{"formula": "C6H12", "sg": "P21/c, monoclinic", "case": "P = 1 GPa", "xc": "r²SCAN+D3(BJ)", "remark": "doubtful: the result may have an error that comes from the set-up or the analysis", "electron effective mass [m_e]": 1.34}
{"formula": "SnHgSe2", "sg": "P3m1, trigonal", "xc": "HSE", "electron effective mass [m_e]": 0.08}
{"formula": "C4H10Cl2N10Zn", "sg": "C2/c, monoclinic", "case": "P = 16 GPa", "xc": "r²SCAN", "remark": "doubtful", "electron effective mass [m_e]": 2.83}
{"formula": "Cs2AuAs", "sg": "Cmcm", "xc": "HSE", "electron effective mass [m_e]": 0.42}
{"formula": "InY2Al4N7", "sg": "R3m, rhombohedral", "xc": "r²SCAN-L", "electron effective mass [m_e]": 0.28}
{"formula": "Sr2BiTaO6", "sg": "Amm2, orthorhombic", "xc": "GGA-PBEsol", "remark": "doubtful", "electron effective mass [m_e]": 1.60}
{"formula": "Li7VO6", "sg": "R3, rhombohedral", "xc": "r²SCAN", "remark": "doubtful", "electron effective mass [m_e]": 2.34}
{"formula": "m-lanthanum niobate", "xc": "HSE", "electron effective mass [m_e]": 1.14}
{"formula": "Sn3GeSi10", "sg": "R3m, rhombohedral", "xc": "r²SCAN", "remark": "doubtful: the gap is so narrow that the bands may be inverted", "electron effective mass [m_e]": 0.31}
{"formula": "AlBN2", "sg": "P-4m2, tetragonal", "case": "biaxially strained by +3% in the (110) plane", "xc": "GGA-PBEsol", "electron effective mass [m_e]": 0.42}
{"formula": "wurtzite zinc oxide", "case": "shear strain of +1.5% between the [11-20] and [1-100] directions", "xc": "TASK", "electron effective mass [m_e]": 0.25, "measured": "unstrained ZnO (wurtzite, P63mc): electron mass = 0.24 m_e"}
{"formula": "Zn3Cd3S5Se", "sg": "P1", "case": "on the lattice of Mg3Zn3S5Se", "xc": "GGA-PBEsol", "electron effective mass [m_e]": 0.14}
{"formula": "Cs2HfBr5I", "sg": "I4mm, tetragonal", "case": "biaxially strained by +1% in the (110) plane", "xc": "GGA-PBEsol", "remark": "doubtful", "electron effective mass [m_e]": 1.34}
{"formula": "LiZrIrSi", "sg": "F-43m, cubic", "xc": "GGA-PBEsol", "electron effective mass [m_e]": 0.44}
{"formula": "Ca3YNP2", "sg": "Immm, orthorhombic", "case": "uniaxially strained by -0.75% along [001]", "xc": "r²SCAN", "electron effective mass [m_e]": 0.29}
{"formula": "Zn6S5Se", "sg": "P31m, trigonal", "xc": "GGA-PBEsol", "electron effective mass [m_e]": 0.16}
{"formula": "Al4PAsSb2", "sg": "Cm", "case": "+3% uniaxial strain along [001], other dimensions held", "xc": "mBJ", "remark": "doubtful", "electron effective mass [m_e]": 0.38}
{"formula": "TlPbI2Br", "sg": "Pmmm, orthorhombic", "case": "P = 1 GPa", "xc": "GGA-PBEsol", "remark": "doubtful", "electron effective mass [m_e]": 0.51}
{"formula": "B-Ta2O5", "sg": "C2/c", "case": "-1.5% uniaxial strain along [100]", "xc": "GGA-PBEsol", "electron effective mass [m_e]": 1.50}
{"formula": "SiCl4", "sg": "I-43m", "case": "at 1.5 GPa", "xc": "PBEsol+D3(BJ)", "electron effective mass [m_e]": 0.87}
{"formula": "Sr2PI", "sg": "R-3m, rhombohedral", "xc": "HSE", "electron effective mass [m_e]": 0.44}
{"formula": "Mg2Cd2ZnSe5", "sg": "P1, triclinic", "case": "at the lattice parameters of Mg2Cd2ZnS5", "xc": "r²SCAN", "electron effective mass [m_e]": 0.18}
{"formula": "GaAl4As2Sb3", "sg": "I-4m2", "case": "-1.5% biaxial strain in the (001) plane, other dimensions held", "xc": "GGA-PBEsol", "remark": "doubtful", "electron effective mass [m_e]": 0.18}
{"formula": "face-centered cubic argon", "case": "P = 4 GPa", "xc": "DFT-LDA", "electron effective mass [m_e]": 0.44, "measured": "Ar (solid, Fm-3m) at ambient pressure: electron mass = 0.45 m_e (from Wannier series of methyl iodide impurity, impurity absorption spectra)"}